When Mg2SnPb3As4 (Pm) is calculated with MACE-MPA-0 (machine-learned potential), the formation energy is -0.19 eV per atom. We ran r²SCAN on orthorhombic CdMg<sub>5</sub>S<sub>3</sub>Se<sub>3</sub> (Pmm2) and found that its formation energy is -1.41 eV per atom. We ran LAK on tetragonal MgNSSc (P4/mmm) and found that its formation energy is -1.50 eV per atom. We ran HSE06 on rhombohedral IrV<sub>3</sub>Zr<sub>2</sub> (R-3m) (remark: doubtful: it includes the strain energy of another functional's geometry) and found that its formation energy is -0.52 eV per atom. We ran r²SCAN on monoclinic Al<sub>2</sub>As<sub>2</sub>In<sub>2</sub>PSb (Pm) and found that its formation energy is -0.42 eV per atom. We ran RPA@r²SCAN on hexagonal WB<sub>4</sub> (tungsten tetraboride) (P6<sub>3</sub>/mmc) and found that its formation energy is -0.21 eV per atom. We ran HSE06 on tetragonal Ge<sub>2</sub>Si<sub>2</sub>WZr (P4mm) (remark: doubtful: it includes the strain energy of another functional's geometry) and found that its formation energy is -0.26 eV per atom. We ran r²SCAN+D3(BJ)-ATM on monoclinic Ca<sub>6</sub>S<sub>4</sub>SeTe (C2) and found that its formation energy is -2.39 eV per atom. We ran LDA on cubic AgCdY<sub>2</sub> (Fm-3m) and found that its formation energy is -0.37 eV per atom. We ran PET-OMat-S (machine-learned potential) on VRuAgAu (Pmmm) and found that its formation energy is 0.21 eV per atom. We ran BEEF-vdW on Zr3CoNi2Si3 (P-62m) and found that its formation energy is -0.76 eV per atom. When rhombohedral Ag<sub>5</sub>W (R32) is calculated with AM05, the formation energy is 0.58 eV per atom. When tetragonal AlPdRhZn (P4mm) is calculated with BEEF-vdW, the formation energy is -0.77 eV per atom. When Mo6BGe2 (P-31m) is calculated with LAK (remark: doubtful: it includes the strain energy of another functional's geometry), the formation energy is 0.27 eV per atom. When Li2Ba2ZrSe5 (C2/m) is calculated with PBEsol, the formation energy is -1.63 eV per atom. We ran HSE06 on hexagonal AlO<sub>2</sub>Pd (P6<sub>3</sub>/mmc) (remark: doubtful: it includes the strain energy of another functional's geometry) and found that its formation energy is -2.15 eV per atom. When Ag2CdSnS4 (Pm) is calculated with r²SCAN, the formation energy is -0.41 eV per atom. Measurements on Ag2CdSnS4 (phase not stated) find a formation enthalpy of -383.3 kJ/mol, or -0.4966 eV/atom (298 K). When Li4CuNBrCl (Imm2) is calculated with HSE06, the formation energy is -1.06 eV per atom. When Ta4MoW5 (P4/mmm) is calculated with AM05 (remark: doubtful: it includes the strain energy of another functional's geometry), the formation energy is -0.10 eV per atom. We ran RPA@r²SCAN on InCu (P63/mmc) and found that its formation energy is 0.03 eV per atom. We ran PBEsol on trigonal S<sub>3</sub>SeTe<sub>2</sub>Zn<sub>6</sub> (P3m1) and found that its formation energy is -0.60 eV per atom. We ran WC on orthorhombic Au<sub>4</sub>Ba<sub>2</sub>Ga<sub>4</sub>HfZr (Imm2) (remark: doubtful: it includes the strain energy of another functional's geometry) and found that its formation energy is -0.65 eV per atom. We ran WC on rhombohedral AlIn<sub>3</sub>O<sub>8</sub>Zn<sub>2</sub> (R-3m) (remark: doubtful: it includes the strain energy of another functional's geometry) and found that its formation energy is -1.81 eV per atom. We ran r²SCAN+SOC on orthorhombic N<sub>4</sub>TaZr<sub>3</sub> (Pmm2) and found that its formation energy is -1.72 eV per atom.